First-principles data

Within r2SCAN meta-GGA, Li$_{2}$Ag$_{4}$P$_{6}$O$_{18}$·2H$_{2}$O (P-1, triclinic) is found to have an energy above hull of 15 meV/atom, a cohesive energy of 4.61 eV/atom and a density of 3.68 g/cm³.
AlPdSc$_{2}$ (P4/mmm, tetragonal) was studied in r2SCAN meta-GGA, where its quadrupole coupling size (Pd) equals 73.8 MHz, its highest NQR line (Pd) equals 22.1 MHz and its field gradient Vzz (Al) equals -0.02 ×10²¹ V/m².
Cs$_{2}$F$_{12}$Ga$_{3}$K (R-3m, rhombohedral) was studied in r2SCAN meta-GGA, where its formation energy equals -3.04 eV per atom.
Within r2SCAN meta-GGA, RhSi$_{3}$Y$_{2}$ (Fmmm, orthorhombic) is found to have a calculated band gap of 0.00 eV.
Within r2SCAN+U+rVV10, Cl$_{5}$FePb (C2/c, monoclinic) is found to have a nearest neighbours (Fe–Cl) of 2.21 Å and a nearest neighbours (Pb–Cl) of 2.76 Å.
Within r2SCAN meta-GGA, CdO$_{4}$PRb (P2$_{1}$/m, monoclinic) is found to have a hole mass (at 2° from a) of 4.0 m_e, a hole mass (along b) of 7.5 m_e and a hole mass (at 2° from the normal to the ab plane) of 24 m_e.
Within r2SCAN+U, BaCaF$_{7}$V (P2$_{1}$/c, monoclinic) is found to have an elastic constant (C44) of 28.6 GPa, an elastic constant (C55) of 22.6 GPa, an elastic constant (C66) of 30.9 GPa, an elastic constant (C15) of 5.1 GPa, an elastic constant (C25) of -8.1 GPa and an elastic constant (C35) of 3.5 GPa.
NaEuPO4 (Cmcm) was studied in r2SCAN meta-GGA, where its nearest neighbours (P–O) equals 1.53 Å, its nearest neighbours (Na–O) equals 2.41 Å and its nearest neighbours (Eu–O) equals 2.47 Å.